Computed values

[HSEsol] BaB2Se6 in Cmce: E_f = -0.69 eV/atom
[r2SCAN meta-GGA] Ge in P-3m1: E_f = 0.08 eV/atom
[r2SCAN+U+rVV10] Rb2CoCl6 in Fm-3m: E_f = -1.31 eV/atom
[r2SCAN meta-GGA] Cs2Pb2S3 in C2: E_f = -0.91 eV/atom
[DFT (PBEsol)] BaMnFeAs2 in I-4m2: E_f = -0.58 eV/atom
[r2SCAN meta-GGA] RhRuO4 in Cmmm: E_f = -1.10 eV/atom
[r2SCAN meta-GGA] YGa2Ge2 in R-3m: E_f = -0.43 eV/atom
[r2SCAN meta-GGA] PbSiO3 in P2_12_12_1: E_f = -2.35 eV/atom [experiment: PbSiO3 (α): formation enthalpy = -1147.1 kJ/mol (298 K)]
[r2SCAN+rVV10] Na2PdF4 in I4/mmm: E_f = -2.08 eV/atom
[vdW-DF3-opt2] Mg5O4F2 in P-3m1: E_f = -3.10 eV/atom
[r2SCAN meta-GGA] RhNbO4 in P21: E_f = -2.06 eV/atom
[DFT (PBE)] La5Ge3As in P63/mcm: E_f = -0.89 eV/atom